First-principles data

formula  space group  case  theory  remark  result
TiSi  No. 62  dissolved Fe, rich limits set by the pure elements or spontaneous vacancies, ignoring other compounds  optB86b-vdW on r2SCAN geometries  the same calculation in r2SCAN missed its lab check  equilibrium activation energy for diffusion by the Ti vacancy mechanism, relative to its most stable site (Ti-rich limit) 8.29 eV; Si-rich equilibrium activation enthalpy of diffusion via V_Ti, with its most stable site as the zero of energy 4.51 eV
TiSi2  No. 63  dissolved W, rich limits set by the pure elements or spontaneous vacancies, ignoring other compounds  RPBE on r2SCAN geometries  the same calculation in r2SCAN missed its lab check; this route is in doubt  equilibrium activation energy for diffusion by the Ti vacancy mechanism, relative to its most stable site (Ti-rich limit) 7.79 eV; Si-rich equilibrium activation enthalpy of diffusion via V_Ti, with its most stable site as the zero of energy 5.84 eV
TiC  No. 225  dissolved La, rich limits set by the pure elements or spontaneous vacancies, ignoring other compounds  r2SCAN  this method missed its lab check; this route is in doubt  equilibrium activation energy for diffusion by the Ti vacancy mechanism, relative to its most stable site (Ti-rich limit) 6.71 eV; C-rich equilibrium activation enthalpy of diffusion via V_Ti, with its most stable site as the zero of energy 5.91 eV